Simulation summary

We ran GGA-PBEsol on tetragonal Ga4 Mn1 Pt5 [P4/mmm] (remark: without LO-TO splitting) and found that its highest optical phonon frequency at Γ is 239 cm^-1.